| Crystal | System | Theory | Remark | Result |
|---|---|---|---|---|
| β-Ga₂O₃ (C2/m) with 4.17% Mo occupancy of the Ga sublattice (N_Mo = 1.6×10²¹ cm⁻³) | periodic array of neutral dopants, site beside 6 O, at the undoped r2SCAN lattice | r²SCAN | not checked against measurements | mean linear lattice strain if the cell were freed 0.383 %; lattice strain along a if the cell were freed 0.425 %; lattice strain along b if the cell were freed 0.499 %; lattice strain normal to a and b if the cell were freed 0.224 %; linear lattice strain per dopant density 2.42 Å³; computed change in the band gap from the dopants' lattice strain alone -0.089 eV |
| GaN (P63mc) with S on 6.25% of the N sites (2.7×10²¹ cm⁻³) | periodic array of neutral dopants, at the undoped r2SCAN lattice | r²SCAN | not checked against measurements | mean linear lattice strain if the cell were freed 1.434 %; lattice strain along c if the cell were freed 1.809 %; lattice strain perpendicular to c if the cell were freed 1.247 %; linear lattice strain per dopant density 5.22 Å³; computed change in the band gap from the dopants' lattice strain alone -0.307 eV |
| 3C-SiC (F-43m) at a substitutional In doping level of 7.6×10²⁰/cm³ (1.56% of C sites) | periodic charge-neutral doping, pristine r2SCAN lattice constants | r²SCAN | not checked against measurements | mean linear lattice strain if the cell were freed 0.569 %; linear lattice strain per dopant density 7.52 Å³; computed change in the band gap from the dopants' lattice strain alone 0.011 eV |
| heavily aluminum-doped 3C-SiC (F-43m, doping concentration 1.5×10²¹ cm⁻³, 3.12% C-site substitution) | periodic charge-neutral doping, pristine r2SCAN lattice constants | r²SCAN | not checked against measurements | mean linear lattice strain if the cell were freed 0.939 %; linear lattice strain per dopant density 6.21 Å³; computed change in the band gap from the dopants' lattice strain alone 0.018 eV |
| GaAs (F-43m) with Ge on 3.12% of the As sites (6.9×10²⁰ cm⁻³) | periodic array of neutral dopants, at the undoped r2SCAN lattice | r²SCAN | - | mean linear lattice strain if the cell were freed 0.023 %; linear lattice strain per dopant density 0.34 Å³ |
| GaAs (F-43m) with Mg on 3.12% of the Ga sites (6.9×10²⁰ cm⁻³) | periodic array of neutral dopants, at the undoped r2SCAN lattice | r²SCAN | - | mean linear lattice strain if the cell were freed 0.155 %; linear lattice strain per dopant density 2.26 Å³ |
| 3C-SiC (F-43m) with In on 0.926% of the C sites (4.5×10²⁰ cm⁻³) | periodic array of neutral dopants, at the undoped r2SCAN lattice | r²SCAN | not checked against measurements | mean linear lattice strain if the cell were freed 0.333 %; linear lattice strain per dopant density 7.43 Å³; computed change in the band gap from the dopants' lattice strain alone 0.006 eV |
| magnesium-doped GaAs (F-43m) with a dopant concentration of 8.1×10²⁰ atoms/cm³ (3.7% of the gallium replaced) | periodic charge-neutral doping, pristine r2SCAN lattice constants | r²SCAN | - | mean linear lattice strain if the cell were freed 0.183 %; linear lattice strain per dopant density 2.25 Å³ |
| 3C-SiC (F-43m) at a substitutional Sn doping level of 4.5×10²⁰/cm³ (0.926% of Si sites) | periodic charge-neutral doping, pristine r2SCAN lattice constants | r²SCAN | not checked against measurements | mean linear lattice strain if the cell were freed 0.145 %; linear lattice strain per dopant density 3.24 Å³; computed change in the band gap from the dopants' lattice strain alone 0.003 eV |
| ZnO (P63mc) with Se on 2.78% of the O sites (1.2×10²¹ cm⁻³) | periodic array of neutral dopants, at the undoped r2SCAN lattice | r²SCAN | not checked against measurements | mean linear lattice strain if the cell were freed 0.609 %; lattice strain along c if the cell were freed 0.640 %; lattice strain perpendicular to c if the cell were freed 0.594 %; linear lattice strain per dopant density 5.18 Å³; computed change in the band gap from the dopants' lattice strain alone -0.028 eV |
| bismuth-doped GaAs (F-43m) with a dopant concentration of 6.9×10²⁰ atoms/cm³ (3.12% of the arsenic replaced) | periodic charge-neutral doping, pristine r2SCAN lattice constants | r²SCAN | - | mean linear lattice strain if the cell were freed 0.370 %; linear lattice strain per dopant density 5.39 Å³ |
| GaN (hexagonal, P63mc) with 6.25% Si occupancy on the Ga site (2.7×10²¹ cm⁻³) | periodic charge-neutral doping, pristine r2SCAN lattice constants | r²SCAN | not checked against measurements | mean linear lattice strain if the cell were freed -0.026 %; lattice strain along c if the cell were freed 0.095 %; lattice strain perpendicular to c if the cell were freed -0.087 %; linear lattice strain per dopant density -0.10 Å³; computed change in the band gap from the dopants' lattice strain alone -0.001 eV |
| germanium-doped GaAs (F-43m) with a dopant concentration of 8.1×10²⁰ atoms/cm³ (3.7% of the gallium replaced) | periodic charge-neutral doping, pristine r2SCAN lattice constants | r²SCAN | - | mean linear lattice strain if the cell were freed 0.215 %; linear lattice strain per dopant density 2.65 Å³ |
| Si (Fd-3m) doped with 1.56 at.% substitutional Tl (7.7×10²⁰ cm⁻³) | periodic charge-neutral doping, pristine r2SCAN lattice constants | r²SCAN | - | mean linear lattice strain if the cell were freed 0.323 %; linear lattice strain per dopant density 4.17 Å³ |
| In2O3 (Ia-3) with W on 6.25% of the In sites (1.9×10²¹ cm⁻³) | periodic array of neutral dopants, site beside 6 O, at the undoped r2SCAN lattice, site symmetry 2 | r²SCAN | not checked against measurements; another form is close in energy, and other methods may prefer it | mean linear lattice strain if the cell were freed 0.128 %; linear lattice strain per dopant density 0.67 Å³; computed change in the band gap from the dopants' lattice strain alone -0.022 eV |
| aluminum-doped SiGe (F-43m) with a dopant concentration of 7.3×10²⁰ atoms/cm³ (3.12% of the silicon replaced) | ordered alloy, periodically repeated neutral dopants, lattice constants fixed at the undoped r2SCAN values | r²SCAN | not checked against measurements | mean linear lattice strain if the cell were freed 0.109 %; linear lattice strain per dopant density 1.48 Å³; computed change in the band gap from the dopants' lattice strain alone 0.005 eV |